Calculated properties

When the point defect Bi_Si in AlSiCN (#156) (on 1 of 18 sublattice sites) is calculated with HSE06 hybrid DFT, the calculated largest eigenvalue gap in the neighborhood of the Fermi level is 2.301 eV, the calculated ε(lowest unoccupied) − ε(highest occupied) is 0.878 eV, the total magnetic moment per cell is 1 μB and the maximum spin magnetic moment on a single atom is 0.217 μB.
When AcZn₂VN₄(100) surface (#121) (t_film = 10.7 Å) is calculated with BEEF-vdW (remark: doubtful: it includes the strain energy of another functional's geometry), the surface energy per unit area is 1.19 J m-2.
When a neutral Ga vacancy (site 2 of 2) in Ga3Al5As8 (Pmm2) (64-atom cell, from the pure elements) is calculated with PET-OMAD-S (machine-learned potential), the formation enthalpy is 3.17 eV.
We ran HSEsol on ScPdGa(112̄0) surface (#187) (t_film = 6.5 Å) and found that its D(E) averaged from about 0.2 eV below to about 0.2 eV above E_F is 0.688 states/eV per atom.
In experiments on Bi2GeO5 (orthorhombic, Cmc21), the optical gap is 3.35 eV (powder, nanostructure, from absorption edge near 370 nm, nanosheet microflowers, UV-vis diffuse reflectance). When N substituting for O (site 3 of 4) in Bi2GeO5 (Cm) (1 in 20) is calculated with HSE06 hybrid DFT, the calculated largest eigenvalue gap in the neighborhood of the Fermi level is 1.756 eV, the calculated ε(lowest unoccupied) − ε(highest occupied) is 0.494 eV, the total magnetic moment per cell is 1 μB and the maximum spin magnetic moment on a single atom is 0.482 μB.
We ran r2SCAN meta-GGA on the point defect Se_As in Ba₂ZnAsSb (#11) (with 12.5% selenium) (remark: doubtful: the moment doesn't fit the electron count, so bands are partly filled on this k-mesh) and found that its calculated largest eigenvalue gap in the neighborhood of the Fermi level is 0.603 eV and its calculated ε(lowest unoccupied) − ε(highest occupied) is 0.000 eV.
When the (10-10) surface of rhombohedral BaBiO3 (R-3) (3.6 Å film) is calculated with AM05 (remark: doubtful: it includes the strain energy of another functional's geometry), the surface energy per unit area is 0.68 J m-2.
When the point defect V_Pd× in Cs₂PdHgBr₆ (#139) (40-atom simulation cell) is calculated with PBEsol+DMFT, the largest long-lived d-shell local moment in the paramagnetic state is 0.397 μB and the maximum equal-time d-shell moment is 1.035 μB.
We ran r2SCAN meta-GGA on the (100) surface of CdHg4Se3Te2 (Imm2) (8.9 Å film) and found that its surface energy per unit area is 0.18 J m-2.
When Lu8O8H7F (R3m) is calculated with r2SCAN meta-GGA, the electron band mass is 0.86 mₑ.
When Ba₈Ga₃FeSe₄ (#8) is calculated with HSE06 hybrid DFT, the net magnetic moment μ is 0.15 μ_B/atom.
When cesium bromide(112̄0) surface (#194) (t_film = 12.4 Å) is calculated with WC (remark: doubtful: it includes the strain energy of another functional's geometry), the surface energy per unit area is 0.17 J m-2.
We ran WC on the point defect Kᵢ× in potassium dichloroiodate(I) (#15) (32-atom simulation cell) and found that its total magnetic moment per cell is 1 μB and its maximum spin magnetic moment on a single atom is 0.258 μB.
When the point defect V_Al× in L12 PuAl₃ (Pu-rich environment, 32 atoms per supercell) is calculated with DFT-LDA, the formation enthalpy is 1.83 eV.
We ran GGA-PBEsol on Ta substituting for Sc in ScTiMn4 (F-43m) (1 in 4) and found that its D(E) averaged from about 0.4 eV below to about 0.4 eV above E_F is 1.215 states/eV per atom, its DOS spin polarization near E_F is 19.16 %, its total magnetic moment per cell is 7.521 μB and its maximum spin magnetic moment on a single atom is 0.575 μB.
When Cs2AgAuCl6 (I4/mmm) is measured, a = 7.38, c = 11.01 Å (tetragonal perovskite superlattice). We ran HSE06 hybrid DFT on double perovskite Cs₂AgAuCl₆ (#139) and found that its ρ is 4.082 g/cm^3, its mean distance to the closest neighbouring atom is 2.618 Å, its cell parameter a is 7.463 Å and its lattice parameter c is 11.44 Å.
We ran OFR2 on the point defect B_C (site 1 of 2) in Ti₈C₄N₃O (#166) (on 1 of 8 sublattice sites) (remark: doubtful: it includes the strain energy of another functional's geometry) and found that its energy of substitution is 1.21 eV.
We ran GGA-PBEsol on Ni substituting for Co (6-fold site) in Co2Al5 (P63/mmc) (1 in 8) and found that its D(E) averaged from about 0.4 eV below to about 0.4 eV above E_F is 0.280 states/eV per atom.
We ran HSE06 hybrid DFT on the (100) surface of CaMgGa2Al (I-4m2) (8.5 Å film) and found that its calculated band-gap energy is 0.00 eV.
When CaIrZn₂ (#63) is calculated with r²SCAN+SOC, the E_f is -0.37 eV atom⁻¹.
In experiments on ZnTiO3 (R-3), the band gap is 3.1 eV. We ran HSE06 hybrid DFT on LiNbO3-type zinc metatitanate and found that its calculated band-gap energy is 4.60 eV.
When Ga₂AlPAs₂(010) surface (#44) (t_film = 11.9 Å) is calculated with HSE06 hybrid DFT, the mean distance to the closest neighbouring atom is 2.387 Å, the film thickness t from the outermost nuclear positions is 10.35 Å and the minimum distance between any two atoms is 2.336 Å.
When the point defect Br_Se (site 1 of 6) in TaWSSe₃ (#8) (on 1 of 12 sublattice sites) is calculated with rVV10, the D(E) averaged from about 0.4 eV below to about 0.4 eV above E_F is 0.277 states/eV per atom.
We ran PET-OMat-S (machine-learned potential) on Y₈Ir₆CuAu (#139) and found that its bulk elastic modulus is 110 GPa.